Within r2SCAN on HSE06 geometries, Pt on Hf's site in HfZrO4 [Pc] (polar orthorhombic phase, Hf and Zr in alternate (001) planes, charge -3, spin 1/2, about C1 symmetry, nucleus: Zr with 7 O at 2.02 to 2.33 Å and 1 Pt at 2.77 Å, 2.77 Å from the atom with the most spin) (remark: hardly checked against measurements for such a metal; this charge is never the stable one; the isotropic part is numerically unsure by about 3 MHz; the isotropic part lacks core polarization; in a test radical the isotropic part was over 25% off the all-electron value) is found to have an isotropic component of the ⁹¹Zr hyperfine tensor of 2.83 MHz.